Calculated properties

crystal	system	method	remark	core-level Ta 4f7/2 binding energy (from the Fermi level, calibrated to one measured line) [eV]
bare cubic TaN(100), distorted	surface Ta atom (bonded to H and 5 N; 0.5 Å below the adsorbate-free surface's top heavy atom) beside reacted HF (split into F (on Ta) and H (on Ta)), coverage 0.65 per nm²	PBEsol ΔSCF on r2SCAN+rVV10 geometries	its lab check passed, but had no case like this; the thin slab distorts; the surface is metastable, as it has a lower form; the slab is probably too thin, so it may be 0.4 eV off; its calibration, in a metal, may not carry over; other products may be lower	23.53